First-principles data

* IrCo4Al5(110) surface [P4/mmm], 6.1 Å film: HSE06 (remark: doubtful: it includes the strain energy of another functional's geometry) surface energy per unit area 2.48 J/m²
* Li2NiO3 [C2/m], (010) surface, 12.6 Å film: EV93 WF 4.94 eV